compound & symmetry & case & method & remark & result \\
\hline
MoWSe$_2$Te$_2$ & P$\bar{6}$m2 & As replacing Se, on 1 of 8 sublattice sites & rev-vdW-DF2 & - & ΔE$_{sub}$ 1.24 eV \\
Pb$_3$GeSi$_3$C$_5$ & P3m1 & Bi replacing Pb (site 1 of 3), on 1 of 9 sublattice sites & PBE+D3(BJ) & doubtful: it includes the strain energy of another functional's geometry & ΔE$_{sub}$ 0.80 eV \\
GeSi$_2$N$_4$ (0 1 0) & P2$_1$/m & 5.9 Å thick layer & revPBE & - & ionization potential 6.05 eV \\
GeAlAsSe (1 1 0) & P4/mmm & 13.7 Å thick layer & PBE & - & near-Fermi-level density of states (DOS, window half-width ≈ 0.2 eV) 0.230 states/eV per atom \\